PdCu2H2 (P-3m1)
functional: DFT-r2SCAN
formation energy per atom: 0.06 eV per atom

ReO2 (rhenium(IV) oxide) (No. 123)
functional: DFT-r2SCAN
net magnetization: 0.00 μB per atom